Formula	System	Functional	Remark	Ge 3d5/2 core ionization energy (relative to the vacuum level of the surface with no adsorbate, calibrated using one experimental peak) [eV]	ΔE$_{B}$(Ge 3d5/2) relative to the substrate line [eV]	ΔBE_initial(Ge 3d5/2) vs. substrate peak [eV]	Screening component of the substrate-referenced germanium 3d5/2 binding-energy shift [eV]
p(2×2) asymmetric-dimer reconstruction of clean Ge(100)	surface Ge atom (bonded to 3 Ge, and to Cl of the adsorbate; 0.5 Å below the adsorbate-free surface's top heavy atom; one of 2 alike) beside the adsorbed product of the step MoO2Cl* → MoO2* + Cl* (earlier: MoO2Cl2 dissociates at its bond to Cl), surface coverage 0.78 nm⁻²	r²SCAN ΔSCF on r²SCAN+rVV10 geometries	its lab check passed, but had no case like this; a 3p hole stands in for the 3d one; the product may have lower forms	34.32	0.52	0.30	0.22